Computed values

clean Ge(111)-(2×2) with adatoms, reaction PH2C(CH3)3(g) → PHC(CH3)3* + H* (dissociative adsorption; PHC(CH3)3 goes to the Ge rest atom and H to the Ge adatom) at an adatom and the nearest rest atom (bare Ge and bare Ge), 1.66 nm² supercell | r2SCAN+rVV10 | zero-point correction to the activation barrier (from the adsorbed state): -0.12 eV | zero-point correction to the transition-state energy (relative to the separated reactants): -0.09 eV | zero-point correction to the adsorption energy before reaction: 0.03 eV | zero-point correction to the reaction energy (from the separated reactants to the product): -0.03 eV
a-SiO2 with a surface fluorine concentration of 4.1 at./nm², etch step (*O)SiF3 + CF2(g) → SiF3-CF2-*O (CF2 inserting into the Si-O back bond; once the site has reacted with 2 HF), initial bond lengths at the reacting Si: Si–F 1.56, 1.57 and 1.57, Si–O 1.60 Å, cleaved bond 1.60 Å, 1.45 nm² supercell | r2SCAN+rVV10 (remark: one patch of a glass that a learned potential made; one site of one small amorphous model; the surface is metastable, as it has a lower form) | zero-point correction to the activation barrier (from the adsorbed state): 0.07 eV | zero-point correction to the transition-state energy (relative to the separated reactants): 0.09 eV | zero-point correction to the adsorption energy before reaction: 0.02 eV | zero-point correction to the reaction energy (from the separated reactants to the product): 0.12 eV